DFT results

Formula; Case; Method; Remark; Result
bare α-Al2O3(0001); reaction WCl5 → WCl4* + Cl* (dissociative adsorption), 1.37 nm² cell; r²SCAN+rVV10; -; "energy of the slab's highest occupied state with respect to vacuum prior to reaction -6.70 eV; lowest unoccupied energy level of the starting slab with respect to vacuum -1.34 eV; transition-state shift in the cell's outward dipole with respect to the surface before the reaction step -0.56 e Å"
α-cristobalite SiO2(101) with 4.9 single silanols per nm²; "reaction O-AlCl2* + N2H4 → O-AlCl(NHNH2)* + HCl (co-reactant's ligand exchange; following O-H* + AlCl3 → O-AlCl2* + HCl; the grafted Al is bonded to one O and one OH of the surface), 1.63 nm² cell"; r²SCAN+rVV10; -; "energy of the slab's highest occupied state with respect to vacuum prior to reaction -8.35 eV; lowest unoccupied energy level of the starting slab with respect to vacuum -1.95 eV; post-reaction HOMO level of the slab relative to E_vac (any gaseous by-product removed) -5.57 eV; position of the reacted slab's lowest empty electronic state relative to E_vac after release of any product gas -1.52 eV"
β-Si3N4(0001) slab with 6.0 NH2 and 6.0 NH surface sites per nm²; "reaction Si-N-H* + TaCl5 → Si-N-TaCl4* + HCl (next cycle's ligand exchange; following N-H* + SiCl4 → N-SiCl3* + HCl and then N-SiCl3* + NH3 → N-SiCl2(NH2)* + HCl and then N-SiCl2(NH2)* + NH3 → N-SiCl(NH2)2* + HCl and then N-SiCl(NH2)2* + NH3 → N-Si(NH2)3* + HCl; the grafted Si is bonded to one NH of the surface), 1.50 nm² cell"; r²SCAN+rVV10; -; "energy of the slab's highest occupied state with respect to vacuum prior to reaction -4.33 eV; lowest unoccupied energy level of the starting slab with respect to vacuum -0.68 eV; post-reaction HOMO level of the slab relative to E_vac (any gaseous by-product removed) -5.64 eV; position of the reacted slab's lowest empty electronic state relative to E_vac after release of any product gas -4.04 eV"
Si(001)-(2×1):H; reaction GeH3(g) + H* → GeH4(g) (abstraction by a radical) at a surface Ge atom next to Si, 2.36 nm² cell; r²SCAN+rVV10; its k-points omit Γ, so the gap may be too wide; "energy of the slab's highest occupied state with respect to vacuum prior to reaction -5.38 eV; lowest unoccupied energy level of the starting slab with respect to vacuum -3.39 eV; post-reaction HOMO level of the slab relative to E_vac (any gaseous by-product removed) -5.10 eV"